Calculated properties

Crystal, Space group, System, Functional, Remark, Result
TaV3C4, P-6m2, -, MACE-MPA-0 (machine-learned potential), -, elastic constant C44 97.19 GPa
MoVS2Se2, "P3m1, #156", (0001) plane strained biaxially by +1.2%, LDA, "doubtful: the average over energy may be far from the value at the Fermi level itself, and can even change the other way", density of states within about 0.2 eV of the Fermi level 0.375 states/eV per atom; spin polarisation near the Fermi level -34.26 %
Cu4In3AlO8, "C2/m, #12", (001) plane strained biaxially by +0.75%, SevenNet-l3i5 (machine-learned potential), -, volume 13 Å³/atom
Tl4MnF7, "I-4m2, #119", -, r²SCAN, -, net magnetic moment 0.0 μB/atom
SrLa2FeO6, "R-3, #148", -, rSCAN, doubtful: it includes the strain energy of another functional's geometry, formation energy -2.8 eV/atom
ordered W0.5Mo0.5S2, -, "ultrathin sheet, uniaxially strained by +1.5% along a shortest lattice vector, transverse dimensions unchanged", PBE, -, theoretical smallest direct gap 1.638 eV
BaSnTi2O6, Amm2, -, RPBE, doubtful: it relaxed to a cell whose proportions differ from the given one's by over 8%, mean electron effective mass 1.75 m_e
WCu, "Cmme, #67", -, PBEsol, -, volume 14 Å³/atom
Zn4GeSiO8, "I-4, #82", uniaxial [110] strain of +2%, PBE, -, mean electron effective mass 0.29 m_e
cubic perovskite caesium cadmium fluoride, -, uniaxial [001] strain of +2.4%, CHGNet 0.3.0+D3(BJ) (machine-learned potential), -, "energy relative to the unstrained cell 2.170 meV/atom; uniaxial stress, positive in tension 1.567 GPa"
MgSiO3, Cm, -, r²SCAN, -, mean distance from the Mg site to its first shell of neighbours 1.935 Å
InB3P4, "R3m, #160", at 3 GPa, PBE, -, density of states within about 0.2 eV of the Fermi level 0.190 states/eV per atom